DFT results

Compound & Symmetry & System & Functional & Remark & Result \\
\hline
Si on C's site near the interface of SiO2 on the polar faces of 4H-SiC & - & 3.0 Å into the 4H-SiC from interface 2, the C face, (000-1), of 4H-SiC against SiO2, at a site bonded to 4 Si & HSE06 & one site in one model; this method missed its lab check & effective correlation energy U_eff at charge state 0 3.25 eV; effective correlation energy U_eff at charge state -1 -0.57 eV \\
amorphous In-Ga-Zn-O (In:Ga:Zn = 1:1:2) & - & O atom (of those within 4 Å) whose 1s level changes most at an O vacancy holding one H (charge -1; with two electrons trapped on metals) & HSE06 ΔSCF on r2SCAN geometries & not checked against measurements; a learned potential made the glass; without the cell's charged background, about 0.2 eV higher per unit of positive charge; most sites may ionize in a larger cell; most sites include a lasting rearrangement of the glass; most sites are probably less stable than at charge +1 & site-averaged O 1s CLS (13 sites, site BE minus mean O BE in the defect-free film) -0.25 eV; O 1s binding energy minus its mean over O atoms in the defect-free film, lowest of 13 sites -1.46 eV; O 1s binding energy minus its mean over O atoms in the defect-free film, highest of 13 sites 0.70 eV \\
amorphous In-Ga-Zn-O (In:Ga:Zn = 1:1:4) & - & Ga atom (bonded to 4 O at 1.82 to 1.86 Å), defect-free quenched configuration #1 & HSE06 on r2SCAN geometries & such values missed their lab check; a learned potential made the glass & nuclear quadrupole coupling constant C_Q of ⁷¹Ga -12.5 MHz \\
orthorhombic LaZn2 & Imma, orthorhombic & r2SCAN-relaxed structure, a < c < b & r2SCAN + spin-orbit coupling + Boltzmann transport with a constant mean free path & the same calculation in r2SCAN missed its lab check & apparent carrier density 1/(e·abs(⟨R_H⟩)) at 295 K 7.27 ×10²² cm⁻³; ratio of Hall mobility to mean free path (in nm) at 295 K 0.590 cm²/Vs \\
the aqueous cleavage of the B-O bond of B(OH)2-OSi(OH)3 (a cluster model of borosilicate glass) by HF2⁻ with NH4⁺ & - & 3 further explicit waters, etchant at 1 mol/L, its parts already together, associative path & ωB97M-V/SMD//B3LYP-D4 & this method missed its lab check & in vacuo electronic energy contribution to the free energy of activation at 25 °C -22.6 kJ/mol; continuum solvation contribution to the Gibbs energy of activation at 25 °C -11.5 kJ/mol; ΔZPVE term in ΔG‡ (25 °C) 13.5 kJ/mol; thermal enthalpy term ΔH‡_therm of the Gibbs energy of activation at 25 °C -5.5 kJ/mol; entropic barrier −TΔS‡ at 25 °C 65.7 kJ/mol \\
α-cristobalite SiO2(101) with 4.9 single silanols per nm² & - & C atom (in a molecule with no bond to the surface; bonded to 3 H and N; one of 2 alike) of intact adsorbed HNMe2, coverage 0.61 per nm² & r2SCAN ΔSCF on r2SCAN+rVV10 geometries & not checked against measurements & core-level C 1s binding-energy shift (relative to C bonded to 3 H and N in gaseous HNMe2) -0.08 eV; initial-state part of the C 1s shift (relative to C bonded to 3 H and N in gaseous HNMe2) 0.72 eV; final-state (screening) part of the C 1s shift (relative to C bonded to 3 H and N in gaseous HNMe2) -0.80 eV \\
InGaZnO4 with an amorphous structure & - & Zn atom (neighbours O at 2.04, 2.06, 2.14 and 2.25 Å; H at 1.80 Å; nearest metal Zn at 2.74 Å; 1.8 Å from the defect) at an O vacancy holding one H (charge +1; as H on metal; the missing O was bonded to 1 In and 3 Zn; nearest metals Zn at 1.9 Å, Zn at 2.0 Å, In at 2.0 Å, Zn at 2.8 Å and Zn at 3.3 Å) & HSE06 on r2SCAN geometries & such values missed their lab check; a learned potential made the glass; includes a lasting rearrangement of the glass; the sign means little, as η is near 1 & ⁶⁷Zn quadrupole coupling C_Q (eQV_zz/h) 18.1 MHz; EFG asymmetry parameter η 0.90 \\
post-reaction complex in the gas-phase reaction of CH3CH2OH with Si(O)(OSiH3)3 to give CH2CH2OH and Si(OH)(OSiH3)3 & - & doublet; second reactant: a molecular model of a non-bridging oxygen, which is an Si-O radical; surface modeled: silica & ωB97X-D3(BJ) & - & scissile C–H bond distance 3.50 Å; bond order (Mayer) of the C–H bond broken on going from reactants to products 0.00; r(O–H) for the bond made in the reaction 0.98 Å; O–H Mayer BO (bond made in the reaction) 0.90 \\